First-principles data

Compound, Space group, System, Functional, Calculated smallest direct gap [eV]
YLuAl2O6, P-3m1, -0.8% biaxial strain in the (10-10) plane, HSE06@PBE, 5.670